## OH-terminated 4H-SiC(0001) (one OH per surface Si atom), band of the O-H stretch of hydrogen-bonded OH bonded to Si (9 modes per cell) at the reacting site before the step O-H* + MoO2Cl2 → O-MoO2Cl* + HCl, cell area 1.0 nm²
DFT (PBEsol) results
remark: not checked against measurements; an idealized termination; rough, from few k-points
integrated IR absorption intensity per cell, summed over both in-plane polarisations: 4000 km/mol

## SiO2(101) (α-cristobalite, 4.9 single silanols/nm²), band of the Mg-O stretch of OH2 bonded to Mg (one mode per cell) at the reacting site before the step Mg-O-H* + Hf(NMe2)4 → Mg-O-Hf(NMe2)3* + HNMe2 (earlier: MgCp2 binds at O-H and loses Cp as CpH, then H2O replaces the grafted group's Cp with OH, releasing CpH), cell area 1.6 nm²
DFT (PBEsol) results
remark: not checked against measurements; other bonds also changed, which the equation doesn't show; less sure, as it couples to atoms that were held; rough, from few k-points
integrated IR absorption intensity per cell, summed over both in-plane polarisations: 2.4 km/mol

## Al2O3(0001) (α phase, bare surface), band of the antisymmetric deformation of CH3 bonded to N (mixed with the umbrella of CH3 bonded to N; 8 modes per cell) at the reacting site after the step SiMe2(NMe2)2 → SiMe2(NMe2)* + NMe2*, cell area 1.4 nm²
DFT (PBEsol) results
remark: not checked against measurements; other bonds also changed, which the equation doesn't show; the product may have lower forms; rough, from few k-points
integrated IR absorption intensity per cell, summed over both in-plane polarisations: 88 km/mol

## Si(100)-(2×1), with one H on each dimer atom, band of the antisymmetric C-H stretch of CH3 bonded to Al (4 modes per cell) at the reacting site after the step Si-H* + AlMe3 → Si-AlMe2* + CH4, 1.2 nm² cell
r2SCAN+rVV10 results
remark: not checked against measurements; the product may have lower forms
out-of-plane IR intensity per cell: 12 km/mol

## (001) facet of monoclinic ZrO2 hydroxylated to 7.5 bridging OH sites per nm², band of the bend of OH bonded to two Zr (mixed with the symmetric Zr-O stretch of OH bonded to two Zr; antisymmetric Zr-O stretch of OH bonded to two Zr; the 4th highest in wavenumber of 4 such; one mode per cell) at the reacting site before the step O-H* + SiMe3(NMe2) → O-SiMe3* + HNMe2, cell area 1.1 nm²
DFT (PBEsol) results
remark: not checked against measurements; less sure, as it couples to atoms that were held
out-of-plane IR intensity per cell: 0.5 km/mol

## β-Si3N4(0001) with 6.0 NH2/nm² and 6.0 NH/nm², band of the Si-N stretch of NH bonded to Mo and Si (mixed with the Si-N stretch of NH2 bonded to Si; Mo-N stretch of NH bonded to Mo and Si; one mode per cell) at the reacting site after the step N-H* + Mo(NtBu)2(NMe2)2 → N-Mo(NtBu)2(NMe2)* + HNMe2, cell area 1.5 nm²
rev-vdW-DF2 results
remark: not checked against measurements; the product may have lower forms
out-of-plane IR intensity per cell: 210 km/mol

## bare Mo(110), band of the up-and-down vibration of H bonded to three Mo (mixed with the in-plane vibration of H bonded to three Mo; one mode per cell) at the reacting site after the step C5H5* → C5H4* + H* (earlier: Cp is adsorbed alone), 1.1 nm² cell
DFT (PBEsol) results
remark: not checked against measurements; the product may have lower forms
out-of-plane IR intensity per cell: 0.0 km/mol

## bare (110) surface of InP, band of the antisymmetric C-H stretch of CH3 bonded to N (the lower in wavenumber of 2 such; one mode per cell) at the reacting site after the step SiMe3(NMe2) → SiMe3* + NMe2*, cell area 1.5 nm²
DFT (PBEsol) results
remark: not checked against measurements; the product may have lower forms
out-of-plane IR intensity per cell: 59 km/mol

## (001) facet of monoclinic HfO2 hydroxylated to 7.6 bridging OH sites per nm², band of the Mo-O stretch of O bonded to Hf and Mo (one mode per cell) at the reacting site after the step O-H* + MoO2Cl2 → O-MoO2Cl* + HCl, cell area 1.1 nm²
DFT (PBEsol) results
remark: not checked against measurements; the product may have lower forms; rough, from few k-points
integrated IR absorption intensity per cell, summed over both in-plane polarisations: 330 km/mol

## H-saturated Si0.5Ge0.5(100)-(2×1) with one H per dimerized surface atom, band of the antisymmetric C-H stretch of CH3 bonded to N (mixed with the antisymmetric C-H stretch of CH3 bonded to C; the higher in wavenumber of 2 such; one mode per cell) at the reacting site after the step Si-H* + Hf(NEtMe)4 → Si-Hf(NEtMe)3* + HNEtMe, cell area 1.2 nm²
DFT (PBEsol) results
remark: not checked against measurements; one random arrangement of the alloy; the product may have lower forms; rough, from few k-points
integrated IR absorption intensity per cell, summed over both in-plane polarisations: 21 km/mol

## amorphous InGaZnO4 with 6.9 OH per nm², band of the O-H stretch of OH bonded to Ga (one mode per cell) at the reacting site after the step O-SiH2(NEt2)* + H2O → O-SiH2(OH)* + HNEt2 (earlier: SiH2(NEt2)2 binds at O-H and loses NEt2 as HNEt2), 1.2 nm² cell
rev-vdW-DF2 results
remark: not checked against measurements; one small patch, and a learned potential made the glass; the product may have lower forms
out-of-plane IR intensity per cell: 0.0 km/mol

## pristine Al(111), band of the rock of CH3 bonded to Si (the highest in wavenumber of 3 such; 3 modes per cell) at the reacting site after the step SiMe3(NMe2) → SiMe3* + NMe2*, cell area 1.1 nm²
r2SCAN+rVV10 results
remark: not checked against measurements; the product may have lower forms
out-of-plane IR intensity per cell: 69 km/mol

## AlN(10-10) (clean surface), band of the N-H stretch of NH bonded to Al and N (one mode per cell) at the reacting site after the step N2H4(g) → N2H3* + H* (at two bonded surface atoms (bare Al and bare N)), cell area 1.2 nm²
DFT (PBEsol) results
remark: not checked against measurements; the product may have lower forms
out-of-plane IR intensity per cell: 0.4 km/mol

## clean Si0.75Ge0.25(001)-2×1, band of the bend of SiH bonded to three Si (2 modes per cell) at the reacting site after the step AsH3(g) → AsH2* + H* (at the two atoms of one dimer (bare Si and bare Si)), cell area 2.4 nm²
DFT (PBEsol) results
remark: not checked against measurements; the product may have lower forms
out-of-plane IR intensity per cell: 0.1 km/mol

## hydroxylated hexagonal La2O3(0001) with 10.0 × 10¹⁴ OH per cm², band of the skeletal bend at La bonded to eight O (mixed with the Hf-O stretch of OH bonded to Hf and two La; bend of OH bonded to three La; one mode per cell) at the reacting site after the step O-H* + HfCl4 → O-HfCl3* + HCl, cell area 1.2 nm²
rev-vdW-DF2 results
remark: not checked against measurements; one of several forms of this termination; the product may have lower forms
out-of-plane IR intensity per cell: 0.8 km/mol

## pristine Cu(111), band of the C-H stretch of CH bonded to two C (one mode per cell) at the reacting site after the step RuCp2 → Ru(C5H5)* + C5H5*, cell area 0.9 nm²
rev-vdW-DF2 results
remark: not checked against measurements; the product may have lower forms
out-of-plane IR intensity per cell: 0.0 km/mol

## pristine Ru(0001), band of the C-H stretch of CH3 bonded to N (the 2nd highest in wavenumber of 4 such; 4 modes per cell) at the reacting site after the step Ti(NMe2)4 → Ti(NMe2)3* + NMe2*, cell area 1.0 nm²
r2SCAN+rVV10 results
remark: not checked against measurements; the product may have lower forms
out-of-plane IR intensity per cell: 46 km/mol

## pristine Rh(111), band of the twist of NH2 bonded to N and Rh (mixed with the rock of NH2 bonded to N and Rh; one mode per cell) at the reacting site after the step N2H4 → NHNH2* + H* (N2H4 dissociates at a bond to H), cell area 1.0 nm²
rev-vdW-DF2 results
remark: not checked against measurements; the product may have lower forms
out-of-plane IR intensity per cell: 0.0 km/mol

## bare Ge(100), with buckled dimers (p(2×2)), band of the rock of CH3 bonded to C (mixed with the rock of CH3 bonded to N; C-C stretch of CH3 bonded to C; the highest in wavenumber of 3 such; 5 modes per cell) at the reacting site after the step Hf(NEtMe)4 → Hf(NEtMe)3* + NEtMe*, 1.3 nm² cell
rev-vdW-DF2 results
remark: not checked against measurements; the product may have lower forms
out-of-plane IR intensity per cell: 7.8 km/mol

## pristine W(110), band of the C-C stretch of CH3 bonded to C (mixed with the C-C stretch of C bonded to three C and Ru; the lower in wavenumber of 2 such; one mode per cell) at the reacting site after the step Ru(dmbd)(CO)3 → Ru(dmbd)(CO)2* + CO* (dmbd = 2,3-dimethylbutadiene), cell area 1.1 nm²
r2SCAN+rVV10 results
remark: not checked against measurements; the product may have lower forms
out-of-plane IR intensity per cell: 1.3 km/mol